Sr2Pt6BSb [R-3m], Ga dopant on a B site, 1 out of 4 | r²SCAN+SOC | DOS near EF (about ±0.4 eV): 0.424 states/eV per atom